DFT results

* polar orthorhombic zirconia, Ge_Zr defect: HSE nearest-neighbour Ge–O distance, charge state +2 1.82 Å, displacement of Ge from the lattice site in charge state +2 0.38 Å, nearest-neighbour Ge–O distance, charge state 0 1.85 Å, displacement of Ge from the lattice site in charge state 0 0.25 Å, nearest-neighbour Ge–O distance, charge state -2 1.99 Å, displacement of Ge from the lattice site in charge state -2 0.27 Å
* YAG (YAG), Ge_Y defect: r²SCAN nearest-neighbour Ge–O distance, charge state +1 1.96 Å, displacement of Ge from the lattice site in charge state +1 0.56 Å